Calculated properties

compound & symmetry & case & theory & remark & result & measured \\
\hline
GaAlSb2 & P-4m2 & - & DD-r2SCANH with spin-orbit coupling & - & calculated bandgap energy 0.9 eV & - \\
Cd6SnO8 & Fm-3m & - & DFT-r2SCAN & - & calculated bandgap energy 0.6 eV & - \\
MgBeSi2P4 & I-4 & - & perturbation theory (r2SCAN) & - & high-frequency dielectric constant used as input to AMSET 8.3 & - \\
LuSb3O6 & R-3 & - & DFT-HSE06 & - & calculated smallest direct band-gap energy E$_g$,dir 3.79 eV; calculated E$_g$ (with SOC) 3.59 eV & - \\
SrCuTeF & P4/nmm & - & DFT-HSE06 & - & enthalpy of formation -2.1 eV atom⁻¹ & - \\
LiInSe$_2$ & Pna2$_1$ & - & DFT-HSE06 & - & calculated bandgap energy 2.6 eV & band gap 2.86 eV (orthorhombic, direct) \\
Bi$_3$InSe$_6$ & P2$_1$/m & - & DFT-HSE06 & - & calculated smallest direct band-gap energy E$_g$,dir 1.26 eV & - \\
Zn$_3$SeS$_2$ & Cc & - & strained cells' stresses (r2SCAN) & - & longitudinal elastic constant supplied to AMSET 119 GPa & - \\
MgAg$_5$Al$_2$ & I4/mmm & (3 2 1) face & DFT-r2SCAN & - & E$_{surf}$ 1.0 J m-2 & - \\
Fe5Al6 & Immm & - & r2SCAN+rVV10 & - & volume 13 Å³/atom & - \\
Cu$_2$CdGeTeSe$_3$ & Cm & - & r2SCAN with independent particles and HSE06's gap, where absorption reaches 1 per μm & - & E(α = 1 μm⁻¹) 0.83 eV & - \\
PbNb$_5$Se$_8$ & C2/m & - & DFT-r2SCAN & - & B$_0$ 73 GPa & - \\
ZnIn2SnSb4 & I-42m & - & r2SCAN+rVV10 & - & magnetic moment 0.0 μ_B/atom & - \\
MnP-type PdSi & Pnma & - & anisotropic Eliashberg theory in PBEsol & - & T$_c$ obtained by solving the anisotropic Eliashberg equations 0.1 K & superconducting temperature 0.93 K (B31) \\
TiV2N & P4/nmm & - & r2SCAN, from the optical spectrum & - & Drude plasma frequency 3.03 eV & - \\
LiScW$_2$O$_8$ & C2/c & - & r2SCAN+rVV10 & - & volume 11 Å³/atom & - \\
Hg$_2$GeSe$_4$ & I$\bar{4}$ & - & r2SCANh & - & magnetic moment 0.0 μ_B/atom & - \\
TiV2O4 & Fd-3m & gap: HSE06, wavelength: 589, thickness: 50 & r2SCAN+U with independent particles and HSE06's gap & - & absorption coefficient at 589 nm 0.00 per μm; theoretical maximum solar cell efficiency for a film 50 nm thick 13.2 %; independent-particle electronic dielectric constant 6.14 & - \\
ordered Ga$_{0.5}$Al$_{0.5}$N & Pna2$_1$ & - & G0W0 with spin-orbit coupling & - & calculated bandgap energy 4.9 eV & - \\
V$_3$MoO$_6$ & R3 & - & HSE06 with spin-orbit coupling where it matters, over all directions & without spin-orbit coupling & conduction-band effective mass 3.51 m0 & - \\
Mn6CoRu & Cmmm & - & Meep, on r2SCAN & - & extinction ratio of the wire grid at 193 nm 12.7 dB; WGP transmittance at 193 nm 27 % & - \\
TiSe5 & Cmcm & - & vdW-DF3-opt2 & - & volume 24 Å³/atom & - \\
Ca$_5$GeSi$_2$ & I4/mcm & - & DFT-PBEsol & - & D$_{calc}$ 2.61 g/cm^3; energy relative to the most stable decomposition products -6 meV atom⁻¹; N(E$_F$) 0.45 per eV per atom & - \\
YZnAsO & P4/nmm & - & r2SCAN+rVV10 & - & B$_0$ 86 GPa & - \\
YAuO$_2$ & P6$_3$/mmc & - & DFT-r2SCAN & - & B$_0$ 125 GPa & - \\
Cu2S & P43212 & wavelength: 530, thickness: 500, diameter: 5, bias: 0, gap: HSE06, bands: semilocal, hole mobility: 2.7 & a photodiode's simulation (drift-diffusion from r2SCAN and HSE06, with an input set by hand) & with an input set by hand & photodiode 3 dB bandwidth 31.07 GHz; photodiode quantum efficiency (QE) at 530 nm 98 %; bandwidth-efficiency product (BEP) 30.42 GHz; saturation photocurrent per unit area 621.7 A/cm² & - \\
Ba3NbAs3O & Pnma & - & DFT-r2SCAN & - & magnetic moment 0.0 μ_B/atom & - \\
ordered Ge$_{0.125}$Si$_{0.875}$ & P$\bar{4}$3m & - & DFT-HSE06 & - & calculated smallest direct band-gap energy E$_g$,dir 0.95 eV & - \\
Cs$_2$Cr$_3$Te$_6$ & C2/m & - & Meep, on r2SCAN & - & extinction ratio of the wire grid at 365 nm 16.8 dB; WGP transmittance at 365 nm 70 % & - \\
Ba$_4$Zr$_3$O$_{10}$ & I4/mmm & - & DFT-r2SCAN & - & volume 16 Å³/atom & - \\
K2AuP & Cmcm & - & DFT-r2SCAN & - & lattice contribution to the thermal conductivity along a at 300 K (Boltzmann transport, r2SCAN functional) 1.33 W/mK; b-axis lattice thermal conductivity at 300 K from the Boltzmann transport equation with r2SCAN 1.08 W/mK; lattice contribution to the c-axis thermal conductivity at 300 K from Boltzmann transport theory at the r2SCAN level 1.05 W/mK; cutoff MFP giving half of the total lattice thermal conductivity at 300 K by the BTE with the r2SCAN meta-GGA 8.3 nm; direction-averaged phonon thermal conductivity of the isotopically pure crystal at 300 K from the Boltzmann transport equation with r2SCAN 1.15 W/mK; τ$_{4ph}$⁻¹/τ$_{tot}$⁻¹ for heat-carrying modes (r2SCAN-BTE, T = 300 K) 14.6 % & - \\
La$_3$ZnSn$_2$ & Cmcm & - & r2SCAN+rVV10 & - & B$_0$ 55 GPa & - \\